Calculated properties

a-InGaZnO4 (cooling rate 3 K/ps), Ga atom (neighbours O at 1.92, 1.97, 2.00, 2.02 and 2.06 Å; H at 1.72 Å; nearest metal Ga at 2.96 Å; 1.72 Å from the defect) at interstitial H (charge -1; as H on metal; nearest metals Ga at 1.7 Å, Zn at 1.8 Å, Ga at 2.5 Å, In at 2.9 Å and In at 3.2 Å) | LAK on r2SCAN geometries (remark: such values missed their lab check; a learned potential made the glass; usually not the lowest form at this charge) | ⁷¹Ga quadrupolar coupling constant C_Q: -7.0 MHz | quadrupole asymmetry parameter η: 0.52